First-principles data

Formula & Space group & Theory & Result \\
\hline
MgGe(PO₄)₂ & No. 12 & r²SCAN & quadrupole coupling size (Ge) 31.6 MHz; highest NQR line (Ge) 5.25 MHz; field gradient Vzz (P) -3.51 ×10²¹ V/m²; field gradient's asymmetry (P) 0.03 \\
Y2ScRhAl3Si2 & Amm2 & r²SCAN & bulk modulus 108 GPa \\